DFT results

Q: What does r²SCAN on r²SCAN+rVV10 geometries give for a surface Rh atom (bonded to 9 Rh, and to Cl of the adsorbate; level with the adsorbate-free surface's top heavy atom; one of 3 alike) beside reacted SiCl2 (split into ClSi (on Rh) and Cl (on Rh)) on clean Rh(111) (coverage 1.01 per nm²) (remark: other products may be lower)?
A: The Bader charge of Rh (ground state) is 0.07 e, the Bader charge of Rh (with the core hole, counting its charge) is -0.06 e and the range of the initial-state Rh 3d5/2 shifts over the like atoms (highest less lowest) is 0.07 eV.